According to TASK, substitutional Cu on an Ga site with added H near the amorphous SiO₂/amorphous InGaZnO₄ interface (2.8 Å into the amorphous InGaZnO4 from interface 1) (remark: one site in one model; the glass itself may hold the carrier; not checked against measurements) has an E(0/-1) − E_V, with E_V of amorphous InGaZnO₄ of 2.03 eV.